hydroxylated anatase TiO2(001), with 4.7 terminal OH per nm², surface Ti atom (bonded to 5 O, and to S of the adsorbate; 1.6 Å below the adsorbate-free surface's top heavy atom) beside intact adsorbed MeSH, coverage 0.78 per nm² / r²SCAN ΔSCF on r²SCAN+rVV10 geometries (remark: its lab check passed, but had no case like this; the real surface's full reconstruction is left out; its calibration, in a metal, may not carry over; less sure for a transition metal in a compound) / core-level Ti 2p3/2 binding energy (from the vacuum level of the adsorbate-free surface, calibrated to one measured line): 463.30 eV
Si$_{4}$O$_{5}$N$_{2}$ layer on the (001) surface of silicon, O atom (bonded to 3 Si at 1.77 to 1.93 Å; 2.6 Å from the defect's centre; 0.6 Å into the Si from the interface) at interstitial H (charge +1; 0.1 Å into the Si from the interface) in a stack / PBEsol ΔSCF on HSE06 geometries (remark: atoms' shifts narrowly missed their lab check; one small model of the interface; includes a wider rearrangement of the stack; atoms move off their sites; includes this model's interface dipole) / core-level O 1s binding-energy shift (relative to the mean line inside the amorphous Si4O5N2 without the defect): 0.81 eV / initial-state part of the O 1s shift (relative to the mean line inside the amorphous Si4O5N2 without the defect): 2.37 eV / final-state (screening) part of the O 1s shift (relative to the mean line inside the amorphous Si4O5N2 without the defect): -1.56 eV